Simulation summary

| crystal | functional | remark | energy difference E(surface bonds broken) − E(lowest intact form) [eV] |
|---|---|---|---|
| 6-atom Ti nanocluster on the CH3-capped Si(111) surface, one CH3 per top Si atom | r²SCAN+rVV10 | this method missed its lab check; reactions weren't searched for, so a lower one may exist | -7.90 |